Calculated properties

When C8H16CaO9P2 in C2/c is calculated with r2SCAN+rVV10 shifted to the HSE06 gap, the threshold energy for direct absorption of 1 per micrometer is 5.16 eV, the theoretical optical absorption onset relative to Eg is 0.00 eV, the threshold energy for direct absorption of 10 per micrometer is 5.39 eV, the linear absorption coefficient (direct transitions, 589 nm) is 0.00 per μm and the ideal solar cell efficiency for a 0.5 μm thick absorber with direct absorption only is 0.0 %.
We ran r2SCAN+U shifted to the HSE06 gap on Na3FeB4O9 in P21/m and found that its threshold energy for direct absorption of 1 per micrometer is 4.61 eV, its theoretical optical absorption onset relative to Eg is 0.07 eV, its threshold energy for direct absorption of 10 per micrometer is 5.11 eV, its linear absorption coefficient (direct transitions, 589 nm) is 0.00 per μm and its ideal solar cell efficiency for a 0.5 μm thick absorber with direct absorption only is 0.0 %.
When Cs3Rb2InBr6 in C2/m is calculated with r2SCAN+rVV10 shifted to the HSE06 gap, the threshold energy for direct absorption of 1 per micrometer is 4.08 eV, the theoretical optical absorption onset relative to Eg is 0.17 eV, the threshold energy for direct absorption of 10 per micrometer is 4.63 eV, the linear absorption coefficient (direct transitions, 589 nm) is 0.00 per μm and the ideal solar cell efficiency for a 0.5 μm thick absorber with direct absorption only is 0.0 %.
We ran r2SCAN shifted to the HSE06 gap on CsBeAsO4 in Pna21 and found that its threshold energy for direct absorption of 1 per micrometer is 7.01 eV, its theoretical optical absorption onset relative to Eg is 0.85 eV, its threshold energy for direct absorption of 10 per micrometer is 7.37 eV, its linear absorption coefficient (direct transitions, 589 nm) is 0.00 per μm and its ideal solar cell efficiency for a 0.5 μm thick absorber with direct absorption only is 0.0 %.
We ran r2SCAN shifted to the HSE06 gap on GeO2 in Fddd and found that its threshold energy for direct absorption of 1 per micrometer is 6.01 eV, its theoretical optical absorption onset relative to Eg is 0.66 eV, its threshold energy for direct absorption of 10 per micrometer is 6.41 eV, its linear absorption coefficient (direct transitions, 589 nm) is 0.00 per μm and its ideal solar cell efficiency for a 0.5 μm thick absorber with direct absorption only is 0.0 %.
When NaSr3SbO6 in R-3c is calculated with r2SCAN shifted to the HSE06 gap, the threshold energy for direct absorption of 1 per micrometer is 5.27 eV, the theoretical optical absorption onset relative to Eg is 0.45 eV, the threshold energy for direct absorption of 10 per micrometer is 5.95 eV, the linear absorption coefficient (direct transitions, 589 nm) is 0.00 per μm and the ideal solar cell efficiency for a 0.5 μm thick absorber with direct absorption only is 0.0 %.
We ran r2SCAN+rVV10 shifted to the HSE06 gap on C8H8CdN4S2 in C2/c and found that its threshold energy for direct absorption of 1 per micrometer is 4.51 eV, its theoretical optical absorption onset relative to Eg is 0.14 eV, its threshold energy for direct absorption of 10 per micrometer is 4.63 eV, its linear absorption coefficient (direct transitions, 589 nm) is 0.00 per μm and its ideal solar cell efficiency for a 0.5 μm thick absorber with direct absorption only is 0.0 %.
When BaMo2O2(P2O7)2 in P21/c is calculated with r2SCAN+U shifted to the HSE06 gap, the threshold energy for direct absorption of 1 per micrometer is 3.44 eV, the theoretical optical absorption onset relative to Eg is 0.13 eV, the threshold energy for direct absorption of 10 per micrometer is 4.64 eV, the linear absorption coefficient (direct transitions, 589 nm) is 0.00 per μm and the ideal solar cell efficiency for a 0.5 μm thick absorber with direct absorption only is 0.8 %.